Calculated properties

Formula	Space group	System	Method	Remark	Result
a Ga dangling bond (backed by three N) with Mg in place of the Ga near the interface of Si3N4 on the polar faces of Al0.25Ga0.75N	-	0.6 Å into the Al0.25Ga0.75N from interface 1, the metal face, (0001), of Al0.25Ga0.75N against Si3N4	r²SCAN	one site in one model; shallow levels aren't counted; the defect moves or rebonds away from this site	equilibrium charge state with EF = E_VBM of Al0.25Ga0.75N 0.00 e; stable defect charge state at EF = EC of Al0.25Ga0.75N -2 e
hydroxylated α-Al2O3(1-102) (4.1 terminal OH/nm², 4.1 bridging OH/nm²)	-	surface Al atom (bonded to 4 O, and to O of the adsorbate; 0.7 Å below the adsorbate-free surface's top heavy atom) beside intact adsorbed acetic acid, surface coverage 0.82 nm⁻²	r2SCAN+rVV10	a bond of the surface opens	shortest Al–O bond length 1.82 Å; d_max(Al–O) 2.10 Å; surface–adsorbate Al–O bond length 1.78 Å
MoSi2	I4/mmm	complex of interstitial boron and a vacancy on the molybdenum sublattice, in a hole beside the vacant site	GGA-PBEsol	not checked against measurements	formation energy relative to that of off-center B on Mo's site -0.55 eV; relative formation energy of B (most stable site = 0) under extreme Mo-rich conditions, at which a native defect forms at no energy cost 7.42 eV; relative formation energy of B (most stable site = 0) under extreme Si-rich conditions, at which a native defect forms at no energy cost 0.00 eV; ΔEf relative to the most stable B site (midpoint chemical potentials) 3.10 eV
product complex for the gas-phase ligand-exchange reaction BBr2CH3 + Al(CH3)3 → BBr(CH3)2 + Al(CH3)2Br	-	spin singlet	ωB97M-V//ωB97X-D3(BJ)	not checked against measurements	H(298 K) − ΣH(free reactants, 298 K) -164.6 kJ mol⁻¹
gas-phase formation of BBrCl2 and HBr from BBr2Cl and HCl by protonolysis	-	-	PW6B95-D3(BJ)//ωB97X-D3(BJ)	-	heat of reaction ΔH at 298 K -11.4 kJ mol⁻¹
Si-Si bond cleavage in Si(OH)3-SiH2F (a cluster model of silicon) by HF2⁻ in aqueous solution	-	3 added explicit waters, c(etchant) = 1 mol/L, along the associative path	ωB97M-V/SMD//B3LYP-D4	this method missed its lab check	Gibbs energy ΔG of the post-reactive complex relative to the reactants at infinite separation (25 °C) -121.8 kJ mol⁻¹
Co-doped Σ9 (221)[1-10] symmetric tilt grain boundary of fcc Ir	-	solute swapped for an Ir atom 1.7 Å from the plane of the boundary, one per 0.89 nm² of boundary area	r²SCAN	this method missed its lab check	segregation energy relative to a substitutional site in bulk Ir (negative = favorable segregation) 0.09 eV
gas-phase protolysis Pt(CH3)3Cp + HCl → Pt(CH3)3Cl + CpH	-	-	ωB97M-V on a saddle from the learned potential OrbMol-v2	not checked against measurements; DFT didn't confirm this saddle	relative electronic energy ΔE of the singlet TS (separated reactants as zero) 54.1 kJ mol⁻¹
Ta2O5 (amorphous, 4.7 surface OH per nm²)	-	O atom (bonded to H and C, and to Ta of the surface) of intact adsorbed EtOH, surface coverage 0.79 nm⁻²	HSE06 ΔSCF on r2SCAN+rVV10 geometries	its lab check passed, but had no case like this; one small patch, and a learned potential made the glass; the surface is metastable, as it has a lower form	O 1s core-level binding energy (CLBE, from the surface's pre-adsorption vacuum level, aligned to one measured peak) 538.48 eV; XPS chemical shift of O 1s from the substrate component 3.16 eV
amorphous In-Ga oxide (In:Ga = 2:1)	-	O atom (neighbours Ga at 1.87 Å (which has 4 O), In at 2.10 Å (6 O), In at 2.13 Å (6 O)), defect-free, quenched sample 5, rearranged to a lower form, 1 eV broadening, energy scale calibrated to ZnO's measured peak	LAK with a full core hole on r2SCAN geometries	not checked against measurements; a learned potential made the glass	O K-edge absorption intensity at the top of peak 1 of 4 (as a cross section) 0.95 Mb; oxygen K-edge photoabsorption cross section at peak 2 of 4 0.86 Mb; peak absorption cross section σ_peak at the oxygen K edge (3rd peak out of 4) 0.87 Mb; O K-edge absorption cross section at the 4th of 4 peaks 0.57 Mb
ordered Mg0.5Zn0.5Se	P-4m2	potassium on the zinc site, ordered alloy, elemental reference states for all atomic chemical potentials	r2SCAN+rVV10 with HSE06 band edges	not converged with the cell's size; not checked against measurements	defect formation energy E^f for a mid-gap Fermi level 0.81 eV; stable charge state q at midgap EF -1 e
C	Fd-3m	Si on C's site next to a vacancy of C, charge +1, spin 1/2, about C2h symmetry, nucleus: C with 4 C at 1.53 to 1.54 Å, 4.44 Å from the atom with the most spin, mean of 4 alike	r2SCAN on HSE06 geometries	-	local spin population from Voronoi analysis 0.006 electrons
Ge interstitial in a-InGaZnO4	-	q = +4 e, averaged over the simulation cells	PBEsol on r2SCAN geometries	not checked against measurements; a learned potential made the glass; a lower path may be missing; charge or spin leaves the guest in some cells	effective migration barrier over 10 Å, measured from the lowest site 3.79 eV
amorphous phase of Al3O3N	-	one Ne atom, at one cell's bottleneck, in a ring of 5 Al, 1 N and 4 O atoms, centred 1.07 Å from the nearest atom of the undisturbed glass, closest contact Ne to Al 2.10 Å	r2SCAN on r2SCAN+rVV10 geometries	not checked against measurements; a learned potential made the glass; bonds of the glass change	permeation activation energy EP (maximum along the most favorable pathway through the glass, measured from the free gas) 3.15 eV; diffusion energy barrier ΔE_diff (top of the easiest pathway through the glass, with the lowest-energy site as zero) 2.40 eV
W	Im-3m	indium impurity atom on the (110) facet, non-reconstructed (5 4 -1) slab, steps ∥ [1-11], 11.6 Å terraces, 8.2 Å of step per In atom	r2SCAN+rVV10 on rescaled PBEsol geometries	this method missed its lab check	step binding energy (most stable step site vs. most stable terrace site, positive if the step is favored) 0.36 eV; change in step line energy upon In segregation from the terrace to the step edge -44 meV/Å; base-10 logarithm of the occupation of the most favourable step site relative to the most favourable terrace site (dilute Boltzmann approximation, 25 °C) 6.1; base-10 logarithm of the occupation of the most favourable step site relative to the most favourable terrace site (dilute Boltzmann approximation, 200 °C) 3.8; base-10 logarithm of the occupation of the most favourable step site relative to the most favourable terrace site (dilute Boltzmann approximation, 400 °C) 2.7
wurtzite ZnO	P63mc	manganese on the zinc site, defect conc. 1E20/cm3, q = +1, 4 unpaired e⁻, excl. free-carrier scattering	HSE06 (partly with r2SCAN force constants) + T-matrix and Boltzmann transport	the same calculation in r2SCAN missed its lab check on dopants that give free carriers; leaves out scattering by the defect's spin or reorientation; from a small supercell, whose images affect the defect strongly; the longest shear waves are probably too slow	mean rate of pure mass-difference scattering of phonons by defects at 0.5 THz 0.00028 ns⁻¹; mean rate of pure mass-difference scattering of phonons by defects at 1 THz 0.0042 ns⁻¹